Simulation summary

Ba2ZnSbP in P21/m by r2SCAN+rVV10 => absolute value of eQV_zz/h at the antimony nucleus 143 MHz, Sb NQR frequency ν_NQR (highest line) 39.3 MHz, Vzz(P) -3.63 ×10²¹ V/m², P quadrupolar asymmetry parameter ηQ 0.92
HgAlCl4 in P-1 by r2SCAN+rVV10 => Hg 5d orbital occupancy per atom 10, VBM-referenced center of mass of the occupied Hg 5d partial DOS -5.04 eV, Al 3p orbital occupancy per atom 1.5, Cl 3p orbital occupancy per atom 5.5, VBM-referenced center of mass of the occupied Cl 3p partial DOS -2.01 eV
Na3MnSiO4(BO3) in P21/m by r2SCAN+U => mean Na Bader volume 8.4 Å3, mean Mn Bader volume 6.8 Å3, mean Si Bader volume 2.8 Å3, mean B Bader volume 1.7 Å3, mean O Bader volume 15.6 Å3
TiF4 in I4/mmm by r2SCAN+rVV10 shifted to the HSE06 gap => absorption threshold for vertical transitions at α = 1 μm⁻¹ 6.14 eV, calculated absorption onset energy minus bandgap 1.13 eV, absorption threshold for vertical transitions at α = 10 μm⁻¹ 6.49 eV, coefficient of direct absorption for 589 nm light 0.00 per μm, maximum theoretical PV efficiency for a 0.5-micrometer-thick absorber (direct absorption only) 0.0 %
Cm(SO4)Cl in P21/c by DFT-r2SCAN => mean Bader volume per curium atom 16.9 Å3, mean S Bader volume 3.4 Å3, mean Cl Bader volume 26.6 Å3, mean O Bader volume 14.1 Å3
PrInO3 in Pnma by DFT-r2SCAN => hole effective mass along a 0.73 m0, hole effective mass along the c axis 1.4 m0, hole effective mass along b 4.1 m0
CsUNbO6 in P21/c by DFT-r2SCAN => elastic constant C11 29.6 GPa, elastic constant C12 25.7 GPa, elastic constant C13 19.8 GPa, elastic constant C22 92.8 GPa, elastic constant C23 37.6 GPa, elastic constant C33 91.9 GPa
MgCdGe2P4 in I-4 by DFT-r2SCAN => average electron effective mass 0.39 m0
Rb2Cu2CdCl6 in C2/m by r2SCAN+SOC => valence-band spin-splitting energy 0.00 meV, valence-band spin-splitting coefficient α 0.00 eV Å, spin splitting ΔCB 0.00 meV, spin-splitting coefficient αCB 0.00 eV Å
Sr6CaZr(BO3)6 in R-3 by r2SCAN shifted to the HSE06 gap => n⊥c (λ = 589 nm) 1.73, nc(589 nm) 1.74
perovskite SrPuO3 by DFT-r2SCAN => μ0M 0.59 T
TbCuGe in P63mc by DFT-r2SCAN => DOS(EF) 0.22 per eV per atom
Pd2ZnIn in P4/mmm by DFT-r2SCAN => absolute value of eQV_zz/h at the zinc nucleus 2.97 MHz, Zn NQR frequency ν_NQR (highest line) 0.891 MHz, Vzz(In) -0.70 ×10²¹ V/m², In quadrupolar asymmetry parameter ηQ 0.00, absolute value of eQV_zz/h at the indium nucleus 13.1 MHz, In NQR frequency ν_NQR (highest line) 2.19 MHz
MnCo5Ga6 in Immm by DFT-r2SCAN => 3d-projected local density of states at the Fermi level per eV per manganese atom 0.45, 3d-projected local density of states at the Fermi level per eV per cobalt atom 0.46, 4s-projected local density of states at the Fermi level per eV per gallium atom 0.014, 4p-projected local density of states at the Fermi level per eV per gallium atom 0.12
Y5Pd2In4 in Pbam by DFT-r2SCAN => Y–Pd nearest-neighbor distance 2.85 Å, Pd–In nearest-neighbor distance 2.93 Å, Y–In nearest-neighbor distance 3.22 Å
HfTaB3 in Cmcm by DFT-r2SCAN => mean imaginary part of the interband dielectric function from 800 to 2500 nm 34
CuAsTe in Pnma by DFT-r2SCAN => Cu–As nearest-neighbor distance 2.35 Å, Cu–Te nearest-neighbor distance 2.54 Å
RbTl2In3Cl6 in C2/m by r2SCAN+rVV10 => effective electron mass at 11° to the [10−1] direction 0.43 m0, effective electron mass at 11° to the [101] direction 0.47 m0, electron effective mass me* along the b direction 0.49 m0
BaZnGa3 in I4mm by DFT-r2SCAN => unscreened plasma frequency 5.52 eV, root-mean-square Fermi velocity 8.41 ×10⁵ m/s, ρλ 14.1 ×10⁻¹⁶ Ω m², lowest Drude plasma frequency 4.33 eV, max. plasma freq. 6.02 eV, product of bulk resistivity and mean free path (ρ0λ) along the optimal axis 11.9 ×10⁻¹⁶ Ω m²
Ba3Al2Te6 in C2/c by DFT-HSE06 => calculated E_gap 2.49 eV
CaGdON in P4/mmm by DFT-r2SCAN => Ca–O nearest-neighbor distance 2.45 Å, Gd–N nearest-neighbor distance 2.45 Å
AgCu2AsS4 in I-42m by DFT-r2SCAN => bulk-to-shear modulus ratio 2.98, longitudinal sound velocity 4.79 km s⁻¹, shear-wave speed cs 2.31 km s⁻¹, Debye sound velocity vD 2.59 km s⁻¹, Debye temperature (ΘD) 287 K, amorphous limit of the lattice thermal conductivity 0.72 W/mK
Pd7SnSb2As2 in I4/mmm by DFT-r2SCAN => Vzz(As) -10.0 ×10²¹ V/m², As quadrupolar asymmetry parameter ηQ 0.00, absolute value of eQV_zz/h at the arsenic nucleus 75.5 MHz, As NQR frequency ν_NQR (highest line) 37.7 MHz
Y2Cu3Ag in P4mm by DFT-r2SCAN => DOS(EF) 0.38 per eV per atom